First-principles data

low-density a-InGaZnO<sub>4</sub> model with ρ = 5.24 g·cm⁻³, In atom (bonded to 6 O at 2.06 to 2.32 Å), defect-free, quenched sample 3 / DFT-r2SCAN (remark: such values missed their lab check, which had only other elements; a learned potential made the glass) / quadrupole coupling C_Q of ¹¹⁵In: -113 MHz / field-gradient asymmetry η: 0.48